First-principles data

* CoPt2Al2 (Imm2): EAM (force field) V/N 14 Å³ per atom
* Ti3Co2NiSi3 (Amm2): vdW-DF-cx mean density of states in a window of roughly ±0.4 eV centred on E_F 0.751 states/eV per atom
* zinc-blende GaN, In_Ga, sublattice concentration 1/16: PBEsol ΔE_sub 1.5 eV
* Pd2Au3Ag(100) surface (C2/m), 4.6 Å thin film: r2SCAN average nearest-neighbour interatomic distance 2.806 Å, distance between the top and bottom atomic planes of the slab 2.570 Å, minimum atomic pair distance r_min 2.751 Å